Calculated properties

Calculations on tetragonal Ti$_2$CrGa in P4/mmm, #123 with r2SCAN meta-GGA yield a Ga 4p orbital occupancy per atom of 2.6 and a gallium 4p band centre (filled states only, Fermi level at zero) of -2.71 eV. With r2SCAN+rVV10, we obtain for monoclinic Sr$_6$PdN in C2/m, #12 a Pd 4d orbital occupancy per atom of 9.8, a palladium 4d band centre (filled states only, Fermi level at zero) of -2.97 eV, a N 2p orbital occupancy per atom of 4.9 and a nitrogen 2p band centre (filled states only, Fermi level at zero) of -2.17 eV. With r2SCAN+rVV10, we obtain for tetragonal Rb$_2$CuAuBr$_6$ in I4/mmm, #139 a Br 4p orbital occupancy per atom of 5.5 and a band center ε_4p − E$_{VBM}$ of occupied Br states of -2.52 eV. With r2SCAN meta-GGA, we obtain for monoclinic Na$_2$PbPuS$_4$ in P2/m, #10 a S 3p orbital occupancy per atom of 4.7 and a band center ε_3p − E$_{VBM}$ of occupied S states of -2.24 eV. With r2SCAN meta-GGA, we obtain for tetragonal CaIrPdGe$_2$ in I-4m2, #119 an Ir 5d orbital occupancy per atom of 8.2, an iridium 5d band centre (filled states only, Fermi level at zero) of -3.13 eV, a Pd 4d orbital occupancy per atom of 9.3, a palladium 4d band centre (filled states only, Fermi level at zero) of -4.04 eV, a Ge 4s orbital occupancy per atom of 1.5 and a germanium 4s band centre (filled states only, Fermi level at zero) of -9.45 eV. Calculations on monoclinic Sc$_6$BiP$_2$Te$_3$ in C2/m, #12 with r2SCAN meta-GGA yield a Sc 3d orbital occupancy per atom of 1.9, a scandium 3d band centre (filled states only, Fermi level at zero) of -2.73 eV, a Bi 6s orbital occupancy per atom of 1.6, a bismuth 6s band centre (filled states only, Fermi level at zero) of -11.40 eV, a Bi 6p orbital occupancy per atom of 4.0 and a bismuth 6p band centre (filled states only, Fermi level at zero) of -2.79 eV. Calculations on tetragonal ordered Sn$_{0.5}$Ge$_{0.5}$O$_2$ in I4$_1$md, #109 with r2SCAN meta-GGA yield a Sn 5s orbital occupancy per atom of 0.6, a band center ε_5s − E$_{VBM}$ of occupied Sn states of -7.01 eV, a Sn 5p orbital occupancy per atom of 0.9, a band center ε_5p − E$_{VBM}$ of occupied Sn states of -4.29 eV, a Ge 4s orbital occupancy per atom of 0.6 and a band center ε_4s − E$_{VBM}$ of occupied Ge states of -8.10 eV. Calculations on monoclinic RbCoIrCl$_6$ in C2, #5 with r2SCAN+U+rVV10 yield a Cl 3p orbital occupancy per atom of 5.5 and a band center ε_3p − E$_{VBM}$ of occupied Cl states of -3.22 eV.